First-principles data

Calculations on Ag2TaSbO6 (R-3) with DFT-PBE yield a harmonic average of the effective mass of holes over crystal directions of 1.936 m0.

With revPBE, we obtain for intermetallic Co₂PtNi₅ (P4/mmm, No. 123) a calculated bandgap energy of 0.00 eV.

Calculations on the barium titanium tin oxide Ba₂TiSnO₆ (Pmm2, No. 25) (under 6 GPa) with revPBE (remark: doubtful) yield a harmonic average of the effective mass of holes over crystal directions of 1.121 m0.

Calculations on GeO₄Si (Cmmm, No. 65) with DFT-PBEsol (remark: without LO-TO splitting) yield an ω_max(Γ) of 871 cm-1.